Simulation summary

CaSi on AlN(000-1) / r²SCAN with HSE06 band edges (remark: this method failed its lab check) / Schottky barrier to the conduction band 3.48 eV / Schottky barrier to the valence band 2.13 eV
SrHfO3–Ba0.5Ca0.5Zr0.25Ti0.75O3 heterointerface, pseudomorphic on Ca0.5Pb0.5SnO3(001) / a dielectric-dependent hybrid+SOC / band offset VBM(SrHfO3) − VBM(Ba0.5Ca0.5Zr0.25Ti0.75O3) -0.461 eV / computed energy gap of SrHfO3 6.308 eV / computed energy gap of Ba0.5Ca0.5Zr0.25Ti0.75O3 3.558 eV
film of HoMg(100) on ZrOS(100) / r²SCAN+rVV10 (remark: this method failed a lab check: work of separation) / ideal work of separation 2.70 J m⁻²
P63/mmc BN(0001) on P63/mmc Na3P(0001) / r²SCAN+rVV10 / ideal work of separation 0.25 J m⁻² / minimum distance across the interface d_min 2.76 angstrom / interfacial dipole -0.26 eV
film of Th2N2Te(101) on SnO2(110) / r²SCAN+rVV10 / ideal work of separation 1.33 J m⁻² / minimum distance across the interface d_min 2.05 angstrom / interfacial dipole -2.46 eV
Pt3Ta on amorphous SiO2 / r²SCAN (remark: a learned potential made the glass) / effective gate work function φm,eff 4.768 eV / work function of the separated electrode 4.919 eV / work of adhesion Wad for rigid separation 0.660 J m⁻²
ScNiSb(110)/ZnTe(110) heterostructure / r²SCAN+rVV10 with HSE06 band edges / band offset VBM(ScNiSb) − VBM(ZnTe) 1.34 eV / band offset CBM(ScNiSb) − CBM(ZnTe) -0.33 eV
CdS(0001) with a V2C overlayer / r²SCAN / interface energy E_int 0.50 J m⁻²